First-principles data

* high-pressure clinoenstatite (MgSiO3) (space group C2/c): MS2 calculated widest gap near the Fermi level 5.166 eV, calculated gap between filled and empty levels 5.166 eV; vs experimental value: MgSiO3 (enstatite, Pbca): band gap 8.8 eV (300 K, normal-incidence specular reflectance)
* tetragonal Li$_{8}$N$_{2}$Te (space group I4$_{1}$md), Se$_\text{N}$ center, 1 out of 8: r²SCAN calculated widest gap near the Fermi level 2.794 eV, calculated gap between filled and empty levels 0.000 eV
* orthorhombic Ba$_{3}$Al$_{2}$GeSi(100) surface (space group Imm2), 10.7 Å thick layer: LDA density of states within about 0.2 eV of the Fermi level 0.903 states/eV per atom
* tetragonal LuAgTe$_{2}$(100) surface (space group P$\bar{4}$2$_{1}$m), 10.3 Å thick layer: r²SCAN ionization energy 5.5 eV
* tetragonal BaMg$_{2}$PtAu(100) surface (space group I4mm), 8.7 Å thick layer: r2SCAN+D3(BJ) work function 3.2 eV
* LaPd4Ge2 (space group P42/mnm), (001) surface, 5.9 Å film: HSE06 work function 3.6 eV
* tetragonal WPt$_{9}$Cu$_{2}$ (space group P4/mmm): r²SCAN lattice constant a 3.899 Å, lattice constant c 11.61 Å
* AlP$_{3}$, (10$\bar{1}$1) thin film, with a thickness of about 10 Å: HISS calculated smallest direct gap 1.659 eV